PBEsol+SOC gives CoCu2 (space group C2/m, No. 12) a magnetization M of 0.5 Bohr magnetons per atom.
OFR2 predicts that Si3C (space group P63mc) has a calculated E_g of 0.0 eV.
PBEsol gives Nb3W5 (space group Im-3m, No. 229) a ν_H of 0.315, a longitudinal wave velocity of the polycrystalline aggregate of 5.249 km/s, a v_t (polycrystal) of 2.726 km/s and a θ_D^el of 358.4 K.
r2SCAN gives AgCdKSSe (space group P-1, No. 2) (remark: without LO-TO splitting) a highest optical phonon frequency at Γ of 337 cm⁻¹.
r2SCAN predicts that BNb2 (space group R3m, No. 160) (in the Zr2B lattice) has a DOS near E_F (about ±0.2 eV) of 0.854 states/eV per atom.
r2SCAN predicts that Mg2Zr3O8 (space group C2/m) has a volume of 13 Å^3/atom.
LDA gives elpasolite Cl6Cs2KSc a calculated E_g of 3.9 eV.
BEEF-vdW predicts that Ta3PtN (space group Pm-3m) has a lowest q = 0 optical phonon frequency ν_opt (minus sign if imaginary) of 86.84 cm⁻¹.
PBEsol gives Co2Ge2Lu (space group Fmmm, No. 69) a DOS near E_F (about ±0.4 eV) of 0.651 states/eV per atom and a maximum phonon frequency at Γ (simulation cell) of 332.9 cm⁻¹.
r2SCAN predicts that 4H-silicon carbide (space group P6_3mc, No. 186) (at p = 7.5 GPa) has an a of 3.045 angstrom, a unit cell dimension c of 9.969 angstrom, a mass density of 3.326 g/cm3, a nearest-neighbor distance averaged over all atoms of 1.865 angstrom, a shortest bond length from Si to its first coordination sphere of 1.863 angstrom and a first-shell Si bond distance (max.) of 1.874 angstrom. Experiment gives SiC (4H, P63mc) at ambient pressure a = 3.073, c = 10.053 Å (300 K, X-ray diffraction) and a density of 3.22 g/cm³ (298 K, from lattice parameters).
r2SCAN gives Mo6AlGe (space group Pm-3) an E_f of -0.2 eV atom⁻¹.
PBEsol predicts that GaMnSi (space group I4/mmm, No. 139) has a lowest q = 0 optical phonon frequency ν_opt (minus sign if imaginary) of 83.03 cm⁻¹.
evGW0@r2SCAN gives AuBa2P (space group R3m, No. 160) a calculated E_g of 1.3 eV.
r2SCAN predicts that CdHg2S3 (space group Cc) has a hole conductivity effective mass (directional harmonic mean) of 0.126 m0.
PET-MAD-S 1.6 (machine-learned potential) gives Pd3PtPb4 (space group Pm) a bulk elastic modulus of 82 GPa.
BEEF-vdW predicts that InSbSeTe2 (space group C2/m) (+2% uniaxial strain along [010]) has a volume of 33 Å^3/atom.